Calculated properties

1. Ta3Nb2Au (space group P4/mmm), neutral Nb-on-Ta antisite (next to 4 Au, 4 Nb and 6 Ta), 24-atom cell: DFT-PBEsol N(E) within ~0.4 eV of EF 0.960 states/eV per atom
2. Ti2Sn3SSe9 (space group P1), neutral Se vacancy (site 7 of 9), 30-atom cell: r²SCAN+D3(BJ) N(E) within ~0.4 eV of EF 0.227 states/eV per atom